PBEsol run on GaNiZr (P6̄2m), (101̄0) surface plane, 5.9 Å slab finished: surface formation energy = 2.37 J/m^2
mBEEF run on InSbTe₄ (C2/m), (100) surface plane, 11.1 Å slab finished: near-Fermi-level density of states (DOS, window half-width ≈ 0.2 eV) = 0.554 states/eV per atom
RS-DDH run on BaO₄W (C2/c), W-site Pt (Pt_W), 1 out of 4 finished: calculated largest energy gap near the Fermi level = 3.683 eV, calculated energy gap between occupied and unoccupied states = 3.683 eV
r2SCAN run on Ni₄PtZr (F4̄3m) finished: length of lattice vector a = 6.725 Å
r2SCAN run on MgScSe₂ (R3m) finished: near-Fermi-level density of states (DOS, window half-width ≈ 0.4 eV) = 0.511 states/eV per atom
HSE12s run on K2NaTiOF5 (I4mm), (100) surface, 11.7 Å film finished: conduction band minimum below the vacuum level = 1.97 eV
HSE06 run on Ba₂O₆ScZr (Fm3̄m), O-site C (C_O), 1 out of 18 (remark: doubtful: it includes the strain energy of another functional's geometry) finished: substitution energy = 0.93 eV
PBEsol run on La₃Ni₄Si₂ (C2/m) finished: calculated energy gap = 0.00 eV
HSE06 run on TiZn₃Zr₂ (P4/mmm), (101) surface plane, 6.1 Å slab finished: near-Fermi-level density of states (DOS, window half-width ≈ 0.2 eV) = 0.872 states/eV per atom
HSE06 run on Pb₃SSeTe (C2/m), (100) surface plane, 13.0 Å slab finished: ionisation energy = 4.68 eV
PBEsol run on Bi₂LaY (R3̄m), (112̄0) surface plane, 9.1 Å slab finished: surface formation energy = 0.98 J/m^2
r2SCAN run on Ag₉Cu (P4/mmm), (101) surface plane, 11.3 Å slab finished: average nearest-neighbor distance = 2.784 Å, geometric slab thickness excluding atomic radii = 10.73 Å, minimum distance between any two atoms = 2.612 Å